[PBEsol on r²SCAN+rVV10 geometries] unsupported 6-cation-layer (100) slab cleaved from ferroelectric o-ZrO2 (Pca21), polar c axis, 1×2 surface cell (51 Å²), unpassivated, 1 Ba_Zr + 1 V_O per cell, Ba in the subsurface (second) cation layer (remark: the same calculation in r2SCAN+rVV10 missed its lab check; includes a lasting rearrangement of the host): barium segregation energy from the film interior, negative if favorable = -0.778 eV per Ba